## hexagonal MoIr3 (space group #194), (10-10) surface plane, outermost layer 2 Ir, subsurface MoIr
r²SCAN results
workfunction: 5.19 eV

## hexagonal Ho5Sb3 (space group #193), (10-11) surface plane, outermost layer half a plane of Ho, subsurface Sb
r2SCAN+rVV10 results
workfunction: 3.19 eV

## orthorhombic MnB4 (space group #71), (110) surface plane, outermost layer 2 B, subsurface Mn
r²SCAN results
workfunction: 4.94 eV

## RuAl6 (space group Cmcm), (001) surface, ending in Al over RuAl2
r²SCAN results
workfunction: 4.36 eV

## orthorhombic V5B6 (space group #65), (010) surface plane, outermost layer V, subsurface B and B
r²SCAN results
workfunction: 3.79 eV

## triclinic V7O13 (space group #2), (103) surface plane, outermost layer 2 O, subsurface O, O and O
r²SCAN results
workfunction: 5.26 eV

## rhombohedral Y8SiTe4Se3 (space group #166), (10-11) surface plane, outermost layer Te (out of Te2Se2), subsurface half a plane of Y and 2 Y
r2SCAN+rVV10 results
workfunction: 3.58 eV

## monoclinic Ca2TiNbO6 (space group #11), (010) surface plane, outermost layer 2 O, subsurface TiNb
r²SCAN results
workfunction: 2.62 eV

## C14 TaFe2, (10-11) surface plane, outermost layer 2 Fe, subsurface Fe
r²SCAN results
workfunction: 4.27 eV

## rhombohedral V3Cr3Ga2 (space group #155), (10-11) surface plane, outermost layer VCrGa, subsurface Cr
r²SCAN results
workfunction: 4.46 eV

## tetragonal LaIr2GaSi (space group #129), (100) surface plane, outermost layer LaIr2GaSi, subsurface LaIr2GaSi
r²SCAN results
workfunction: 3.84 eV

## orthorhombic NbW5 (space group #65), (010) surface plane, outermost layer NbW, subsurface 2 W
r²SCAN results
workfunction: 3.88 eV

## tetragonal FeCoGa (space group #107), (001) surface plane, outermost layer half a plane of Ga, subsurface Co
r²SCAN results
workfunction: 4.53 eV

## trigonal Co2AlSi2 (space group #164), (10-10) surface plane, outermost layer half a plane of Al, subsurface CoSi
r²SCAN results
workfunction: 4.22 eV

## YMn6Ge6 (space group P6/mmm), (10-11) surface, ending in 2 Ge over 3 Mn
r²SCAN results
workfunction: 4.49 eV

## cubic CaCu3O4 (space group #223), (110) surface plane, outermost layer half a plane of CuO2, subsurface Cu
r²SCAN results
workfunction: 5.63 eV

## tetragonal LaRu2P2 (space group #139), (101) surface plane, outermost layer P, subsurface Ru
r²SCAN results
workfunction: 4.57 eV

## tetragonal PdSe (space group #84), (001) surface plane, outermost layer Pd, subsurface 2 Se
r²SCAN results
workfunction: 5.36 eV

## YRuSi (space group Pnma), (100) surface, ending in Si over Ru
r²SCAN results
workfunction: 4.47 eV

## Ta3B4 (space group Immm), (011) surface, ending in half a plane of Ta over Ta and Ta
r²SCAN results
workfunction: 4.22 eV

## YHfAu4 (space group P4/mmm), (110) surface, ending in YHfAu4 over YHfAu4
r²SCAN results
workfunction: 4.12 eV

## rhombohedral Li(O2)4 (space group #166), (21-31) surface plane, outermost layer 2 O, subsurface Li
r2SCAN+rVV10 results
workfunction: 5.14 eV

## Sc5Ir4Si10 (space group P4/mbm), (100) surface, ending in Sc over Si
r²SCAN results
workfunction: 3.78 eV

## tetragonal Zr4NbC4 (space group #87), (001) surface plane, outermost layer Zr4NbC4, subsurface Zr4NbC4
r²SCAN results
workfunction: 3.51 eV